- In$_{2}$Te$_{3}$ (diindium tritelluride) in P1, zinc at the indium position (Zn$_{In}$) (4-fold site), 1 in 14: rMS-RPBEl (remark: doubtful: it includes the strain energy of another functional's geometry) substitutional energy 0.41 eV
- La$_{4}$Cu$_{2}$O in I4/mmm, fluorine at the oxygen position (F$_{O}$), 1 in 5: vdW-DF-C09 (remark: doubtful: it includes the strain energy of another functional's geometry) substitutional energy 0.77 eV
- VRu2Si in P4/mmm, Mo substituting for V, 1 in 8: r2SCAN (remark: doubtful) substitutional energy 1.88 eV
- TiTaNbMo6 in Fmm2, Hf substituting for Nb, 1 in 4: PET-MAD-S 1.6 (machine-learned potential) substitutional energy 0.21 eV
- ordered Ga$_{0.625}$Al$_{0.375}$As$_{0.125}$Sb$_{0.875}$ in Pmm2, silicon at the aluminum position (Si$_{Al}$) (site 2 of 3), 1 in 6: LDA (remark: doubtful: it includes the strain energy of another functional's geometry) substitutional energy 1.04 eV
- Ti$_{8}$C$_{5}$ in R-3m, tin at the titanium position (Sn$_{Ti}$) (3-fold site), 1 in 16: SOGGA (remark: doubtful: it includes the strain energy of another functional's geometry) substitutional energy 1.92 eV
- MgHf2C in R3m, B substituting for C, 1 in 7: HSE06 substitutional energy 1.13 eV
- CoSi (cobalt monosilicide) in P2$_{1}$/c, manganese at the cobalt position (Mn$_{Co}$), 1 in 16: PBEsol substitutional energy 0.66 eV
- LaCoIn5 in P4/mmm, Pd substituting for Co, 1 in 4: HSE06 (remark: doubtful: it includes the strain energy of another functional's geometry) substitutional energy -2.27 eV
- Y$_{3}$CuSiS$_{7}$ in P6$_{3}$, selenium at the sulfur position (Se$_{S}$) (site 1 of 3), 1 in 28: HSE06 (remark: doubtful: it includes the strain energy of another functional's geometry) substitutional energy 0.39 eV
- ZrSnS2Se2 in C2/m, Bi substituting for Se (next to 1 Sn and 2 Zr), 1 in 8: MACE-MPA-0+D3(BJ) (machine-learned potential) substitutional energy 1.05 eV
- ordered Sc$_{0.125}$In$_{0.375}$Al$_{0.5}$N in P3m1, germanium at the indium position (Ge$_{In}$) (site 3 of 3), 1 in 9: MS-B86bl (remark: doubtful: it includes the strain energy of another functional's geometry) substitutional energy -0.72 eV
- HfPd$_{9}$Sn$_{2}$ in P4/mmm, bismuth at the tin position (Bi$_{Sn}$), 1 in 4: MACE-MPA-0 (machine-learned potential) substitutional energy 1.14 eV
- Ru$_{3}$Ir in P6$_{3}$/mmc, copper at the ruthenium position (Cu$_{Ru}$), 1 in 18: r2SCAN substitutional energy 0.90 eV
- Sc$_{3}$RuAl$_{3}$Sn$_{2}$ in P-62m, lutetium at the scandium position (Lu$_{Sc}$), 1 in 9: PET-MAD-S 1.6 (machine-learned potential) substitutional energy -0.06 eV
- BaPtP$_{2}$ in P2/m, nickel at the platinum position (Ni$_{Pt}$), 1 in 8: PET-OMat-S (machine-learned potential) substitutional energy 0.94 eV